Computed values

With GAM, we obtain for the Zr₆RuIn (101̄0) surface (R3̄, No. 148) (11.7 Å film) (remark: doubtful: it includes the strain energy of another functional's geometry) a surface energy of 2.00 J/m2.
With r²SCAN, we obtain for the Cu₂HgGeS₂Se₂ (110) surface (Fmm2, No. 42) (14.0 Å film) a mean distance to the nearest neighbour of 2.332 Å, a distance between the film's outermost nuclei of 13.70 Å and a shortest distance between two atoms of 2.207 Å.
With r2SCAN+SOC, we obtain for LaPt₃Al₂ (Cmcm, No. 63) a density of states within about 0.4 eV of the Fermi level of 0.445 states/eV per atom.
With r²SCAN, we obtain for Au at the Ge position in orthorhombic CuGeO₃ (Pmma, No. 51) (1 in 6) (remark: not the ground state) a largest spin moment on one atom of 0.687 μB.
With r2SCAN+D3(BJ)-ATM, we obtain for Pt₃PdSe₈ (R3̄m, No. 166) a volume of 22.7 Å³/atom.
Calculations on CoNi2Sn4 (R-3m) with mTASK yield a density of states within about 0.4 eV of the Fermi level of 0.486 states/eV per atom.
Calculations on a neutral missing Zr atom (8-fold site) in Zr₃PbO₈ (I4̄2m, No. 121) (24-atom cell) with r2SCAN+rVV10 (remark: doubtful) yield a computed widest gap near the Fermi level of 1.006 eV.
Calculations on a two-dimensional structure of NbSn₂S₆ (C2/m, No. 12) (1 layer) with LDA yield a work function of 5.92 eV.
Calculations on Ge at the Sn position in HfSnPtS₆ (P3m1, No. 156) (1 in 4) with HSE06+D3 yield a computed widest gap near the Fermi level of 1.457 eV and a computed gap between filled and empty levels of 1.457 eV.
With OFR2, we obtain for YCo4Sn2Ge4 (I-42m) (remark: doubtful: it includes the strain energy of another functional's geometry) a formation energy of -0.34 eV/atom.
With MS1, we obtain for Nb₄RuRhAl₆ (P3̄m1, No. 164) a formation energy of -0.58 eV/atom.
Calculations on Y2CoRh3B4C2 (C222) with OFR2 yield a density of states within about 0.4 eV of the Fermi level of 0.476 states/eV per atom.
Calculations on a neutral missing Br atom in CsO₄Br (I4₁/amd, No. 141) (24-atom cell, from the pure elements) with PBEsol+D3(BJ) (remark: doubtful: the cell isn't fully relaxed) yield a formation energy of 0.13 eV.
With HSE06, we obtain for a neutral missing Al atom (next to 8 Al and 4 Mo) in TiNbMo₂Al₁₂ (I4/mmm, No. 139) (32-atom cell) a density of states within about 0.4 eV of the Fermi level of 0.184 states/eV per atom.
With r2SCAN+rVV10, we obtain for Co at the Ni position (next to 2 Ag, 4 Cu, 4 Ni and 2 Sn) in Ni₈AgCu₄Sn₃ (Pmmm, No. 47) (1 in 16) a density of states within about 0.4 eV of the Fermi level of 0.499 states/eV per atom.
Calculations on ordered MgS₀.₈Se₀.₂ (I4/mmm, No. 139) with PBEsol yield an elastic Debye temperature of 522.0 K.
Calculations on a neutral Ta vacancy in TaNb2WC3 (R3m) (28-atom cell) with LDA yield a density of states within about 0.4 eV of the Fermi level of 0.456 states/eV per atom.
With EAM (force field), we obtain for the FePd₂Au (110) surface (P4/mmm, No. 123) (7.8 Å film) a surface energy of 1.50 J/m2.
With r2SCAN+rVV10, we obtain for neutral Ni on the Al site (site 4 of 6) in Ti₄NiAgAl₆ (Imm2, No. 44) (24-atom cell, from the pure elements) (remark: doubtful: it includes the strain energy of another functional's geometry) a formation energy of 0.44 eV.
Calculations on RhCoNi2Ag2 (P1) with r²SCAN (remark: doubtful: it relaxed to a cell whose proportions differ from the given one's by over 8%) yield a computed band gap of 0.00 eV.
With PBEsol, we obtain for BaCa₂Au₂ (Cmc2₁, No. 36) a lowest optical phonon at the zone centre (negative if imaginary) of 32.42 cm⁻¹.
With BEEF-vdW, we obtain for In at the Ag position (site 3 of 3) in Ba₆Ag₅Ga (C2/m, No. 12) (1 in 10) (remark: doubtful: it includes the strain energy of another functional's geometry) a substitution energy of -0.25 eV.
Calculations on As substituting for Te in KAuTe (P63/mmc) (1 in 8) with PBEsol0 (remark: doubtful) yield a net spin moment of the cell of 0.000 μB and a largest spin moment on one atom of 0.000 μB.
Calculations on a two-dimensional structure of Na₂HfI₆ (R3̄, No. 148) (3 layers) with r2SCAN+D3(BJ) yield an electron affinity of 4.03 eV.